Crystal & Case & Theory & Remark & max. recoil energy (target F atoms) [eV] \\
\hline
fluorinated (-111) facet of m-HfO$_2$ carrying 18.3 F per nm² & one impact of a neutral 50 eV Xe atom, perpendicular incidence, target point 0.1 Å from the highest Hf, line 0.54 Å from F lying 1.8 Å above the top and 0.10 Å from Hf lying at the top, substrate at 0 K & r2SCAN molecular dynamics & one trajectory, not a mean & 14.80 \\